r2SCAN+SOC predicts that BaCuAs [P63/mmc] has a density of states N(E) averaged over approximately EF ± 0.4 eV of 0.122 states/eV per atom.
MS-B86bl gives the (100) facet of MgHg2Zn2Se5 [I-4m2] (4.2 Å film) (remark: doubtful: it includes the strain energy of another functional's geometry) a surface formation energy of 0.14 J/m2.
DFT-r2SCAN gives CaNbIr2Al [I-4m2] a density of states N(E) averaged over approximately EF ± 0.4 eV of 0.687 states/eV per atom.
DFT-r2SCAN predicts that Ti2VC3 [I4/mmm] has a calculated energy gap of 0.00 eV.
DFT-r2SCAN gives the (001) surface of ullmannite-type IrSbSe [P213] (12.4 Å film) an IP of 5.07 eV.
DFT-r2SCAN predicts that the (110) facet of YSO [Cmce] (10.2 Å film) has a calculated direct band gap of 2.279 eV.
rev-vdW-DF2 gives SnGe3O4 [P1] a mean atomic volume of 17.0 Å³ per atom.
SOGGA gives a Bi substitutional on Ge (site 4 of 4) in SnGe [Cm] (1 in 16) a density of states N(E) averaged over approximately EF ± 0.4 eV of 0.236 states/eV per atom.
DFT-r2SCAN gives a neutral In monovacancy (site 2 of 4) in CaCu4In8 [C2/m] (26-atom cell, from the pure elements) an energy of formation of 0.24 eV.
DFT-PBEsol gives HfRhCoGa [F-43m] a unit-cell edge length a of 6.093 Å, a density of 12.04 g/cm³, a mean nearest-neighbour distance of 2.638 Å and an average nearest-neighbor distance around Rh (CN = 8) of 2.638 Å.
SevenNet-l3i5 (machine-learned potential) predicts that Hf3Cr2N5 [I4/mmm] has an isotropic shear modulus μ (Hill approximation) of 77.96 GPa, a VRH Young's modulus of 211.9 GPa, a single-crystal elastic constant C11 of 336.8 GPa, a single-crystal elastic constant C12 of 195.7 GPa, a single-crystal elastic constant C13 of 193.6 GPa and a single-crystal elastic constant C33 of 433.7 GPa.
DFT-PBEsol gives the (100) facet of V2WCr3 [Cmmm] (8.3 Å film) a density of states N(E) averaged over approximately EF ± 0.2 eV of 0.955 states/eV per atom.
DFT-r2SCAN predicts that Pb substituting for Bi in Zr6PdBi2 [P31m] (1 in 6) has a density of states N(E) averaged over approximately EF ± 0.4 eV of 0.726 states/eV per atom.
PET-OMat-S (machine-learned potential) predicts that a Sn substitutional on Sb in Al4As3Sb [I-42m] (1 in 4) has a substitution energy of 1.27 eV.
DFT-r2SCAN gives a (100) film of Au3CuIn (about 8 Å thick (on the ordered crystal's own axes), with Ga for the outermost In) a work function Φ of 4.66 eV.
r2SCAN+D3(BJ) gives Zr3VS8 [R-3m] a density of states N(E) averaged over approximately EF ± 0.4 eV of 0.276 states/eV per atom, a spin polarisation of the electronic states near the Fermi level of 81.70 % and a largest atomic spin magnetic moment of 1.147 Bohr magnetons.
DD-RSH-CAM predicts that Ba2CdS3 [Pnma] has a calculated maximum gap around the Fermi energy of 3.782 eV and a calculated occupied-unoccupied gap of 3.782 eV.
PET-OMat-S (machine-learned potential) predicts that Ba2AgZn3Sb4 [P-4m2] has an isotropic shear modulus μ (Hill approximation) of 17.19 GPa, a VRH Young's modulus of 45.85 GPa, a single-crystal elastic constant C11 of 68.59 GPa, a single-crystal elastic constant C12 of 41.45 GPa, a single-crystal elastic constant C13 of 30.08 GPa and a single-crystal elastic constant C33 of 72.23 GPa.
DFT-PBEsol gives Ge substituting for In (site 1 of 4) in In2Ga2P3As [Pm] (1 in 8) (remark: doubtful) a net spin magnetisation per cell of 0.262 Bohr magnetons and a largest atomic spin magnetic moment of 0.038 Bohr magnetons.
DFT-HSE06 gives a neutral Ba-on-Ti antisite in Ba2ZrTiO6 [Fm-3m] (40-atom cell, from the pure elements) (remark: doubtful: it includes the strain energy of another functional's geometry) an energy of formation of 10.42 eV.
DFT-r2SCAN predicts that the (311) facet of tricopper germanide [Pm-3m] (4.4 Å film) has a work function Φ of 4.51 eV. In experiments on Cu3Ge (ε1 (orthorhombic), Pmmn), the work function is 4.47 eV (film, epitaxial on c-plane sapphire, twinned, average over surface, KPFM).
evGW0@r2SCAN predicts that P substituting for O in KO2Cl [Cmcm] (6.25% P) (remark: doubtful) has a calculated maximum gap around the Fermi energy of 3.451 eV.
DFT-PBEsol gives an I substitutional on Te (6-fold site) in a sheet of gadolinium tritelluride (1 in 24) a unit-cell edge length a of 4.310 Å, a separation of the outermost nuclei along the surface normal of 9.057 Å, a ⟨d⟩ from the doped site to its 6 NNs of 3.192 Å and a relative change in area per atom of 0.822 %.
SG4 gives a Ge substitutional on In (8-fold site) in Sr3Mg2In9 [C2/m] (1 in 18) a substitution energy of 0.23 eV.
DFT-HSE06 gives a neutral N monovacancy in CaSnN2 [I-42d] (32-atom cell, from the pure elements) (remark: doubtful: it includes the strain energy of another functional's geometry) an energy of formation of 2.02 eV.
BEEF-vdW predicts that the (010) facet of Sr3In4Ge2 [C2/m] (6.9 Å film) has a density of states N(E) averaged over approximately EF ± 0.2 eV of 0.545 states/eV per atom.
DFT-HSE06 predicts that the (010) facet of cesium diiodobromide [Pnma] (13.1 Å film) has a surface formation energy of 0.05 J/m2.
DFT-r2SCAN gives the (11-20) facet of KBiSTe [R3m] (4.3 Å film) an electron affinity χ of 2.43 eV.
r2SCAN+rVV10 predicts that the (010) facet of double perovskite La2MnNiO6 [P21/c] (8.1 Å film) has a surface formation energy of 1.70 J/m2.
AM05 predicts that Hf2TaZr3GaBi2 [Amm2] has a ΔHf of -0.36 eV/atom.
DFT-HSE06 predicts that the (110) facet of Mg4ScZn5 [P4/mmm] (4.6 Å film) (remark: doubtful: it includes the strain energy of another functional's geometry) has a surface formation energy of 0.80 J/m2.
DFT-HSE06 gives zinc-blende GaP [F-43m] a calculated maximum gap around the Fermi energy of 2.284 eV and a calculated occupied-unoccupied gap of 2.284 eV. In the lab, it shows a band gap of 2.26 eV (cubic, 300 K).